First-principles data

We ran SevenNet-l3i5 (machine-learned potential) on CaIn2Sb [P4/mmm] and found that its formation energy is -0.4 eV/atom. When Cu2Ga2S5 [P63/mmc] is calculated with mBEEF (remark: doubtful: it includes the strain energy of another functional's geometry), the formation energy is -0.4 eV/atom. We ran vdW-DF-cx on HfPtS4 [C2/m] and found that its formation energy is -1.2 eV/atom. When rhombohedral NbCo [R-3m] is calculated with RPA@PBEsol (remark: doubtful: it includes the strain energy of another functional's geometry), the formation energy is 0.3 eV/atom.